Computed values

crystal & symmetry & theory & ΔEf [eV per atom] & observed \\
\hline
La3BiThO4Te & P4/nmm & HSE06 & -3.00 & - \\
barium chromate(V) & C2/c & r²SCAN+U & -2.69 & - \\
GaSbS4 & I-4 & r²SCAN+rVV10 & -0.37 & - \\
ZnCoAlO4 & P4_122 & r²SCAN+U & -2.21 & - \\
Li4Tl(CN2)2(NH2) & Cmm2 & r²SCAN+rVV10 & -0.56 & - \\
LiLaAlSbO6 & P312 & r2SCAN & -2.69 & - \\
Zn4GeO6 & I-42d & HSE06 & -1.57 & - \\
Dy2Ni9Ga8 & R-3m & r2SCAN & -0.53 & - \\
half-Heusler ZrCoAs & - & r2SCAN & -0.89 & - \\
Ca2PbS3 & P-3m1 & r²SCAN+rVV10 & -1.87 & - \\
sodium antimony disulfide & C2/c & r²SCAN+rVV10 & -0.76 & - \\
Cs3TaSb8 & C2 & r²SCAN+rVV10 & -0.30 & - \\
orthorhombic lanthanum cuprate & - & r²SCAN+U & -2.92 & - \\
Mg2InN & P-3m1 & PBEsol & -0.49 & - \\
Ca2Hg2Ti3GeO12 & P2_1/c & r²SCANh & -2.56 & - \\
YNbN2 & P6_3/mmc & r2SCAN & -1.65 & - \\
Ca2AsS & R-3m & r2SCAN & -1.71 & - \\
lanthanum indate & R-3 & HSE06 & -2.50 & - \\
CrVON & Pmm2 & r2SCAN & -1.49 & - \\
AgZnPS4 & I-4 & r²SCAN+rVV10 & -0.46 & - \\
BeB2C4N2 & P-3m1 & r²SCAN+rVV10 & -0.40 & - \\
LiPtCrO4 & P4_122 & r²SCAN+U & -1.73 & - \\
Cu9Be5AuSi5S20 & I-4 & r2SCAN & -0.70 & - \\
BaSr2Y2Cu2PtO10 & Cm & r²SCAN+U & -2.50 & - \\
copper dialuminide & Immm & r2SCAN & -0.06 & CuAl2 (I4/mcm): formation enthalpy -9.75 kcal/mol (298 K) \\
Li3Zr3TiNi4In3Pb & R3m & HSE06 & -0.42 & - \\
Ir2Sn3 & P-3m1 & r2SCAN & -0.13 & - \\
MnFeCo2 & Fm-3m & r2SCAN & -0.20 & - \\
KCN3 & P1 & HSE06 & -0.15 & - \\
Sc2Si4O11 & C2/c & r2SCAN & -3.26 & - \\
GaHf2TaO8 & I-42m & PBEsol & -2.99 & - \\
orthorhombic MgSiN2 & Pna21 & r²SCANh & -1.39 & - \\